compound & case & functional & remark & E$_{centroid}$ (O K-edge XAS, 528–548 eV, 1 eV broadening, calibrated to expt. ZnO peak, avg. of the 4 sites bonded to 3 In + 1 Ga) [eV] & E$_{centroid}$ (O K-edge XAS, 528–548 eV, 1 eV broadening, calibrated to expt. ZnO peak, avg. of the 6 sites bonded to 3 In + 1 Zn) [eV] & E$_{centroid}$ (O K-edge XAS, 528–548 eV, 1 eV broadening, calibrated to expt. ZnO peak, avg. of the 13 sites bonded to 1 In + 2 Ga) [eV] & O K-edge NEXAFS centroid position (528 to 548 eV, broadened by 1 eV, energy axis calibrated on the experimental ZnO peak, mean of the 3 absorbing sites with a first coordination shell of 1 In, 2 Ga and 1 Zn) [eV] & O K-edge NEXAFS centroid position (528 to 548 eV, broadened by 1 eV, energy axis calibrated on the experimental ZnO peak, mean of the 8 absorbing sites with a first coordination shell of 1 In, 1 Ga and 1 Zn) [eV] & O K-edge NEXAFS centroid position (528 to 548 eV, broadened by 1 eV, energy axis calibrated on the experimental ZnO peak, mean of the 3 absorbing sites with a first coordination shell of 1 In, 1 Ga and 2 Zn) [eV] \\
\hline
non-crystalline In–Ga–Zn oxide with [In]:[Ga]:[Zn] = 2:2:1 & random O atom, defect-free & r²SCAN with a full core hole & such values missed their lab check; a learned potential made the glass & 538.33 & 538.36 & 538.63 & 538.74 & 538.51 & 538.33 \\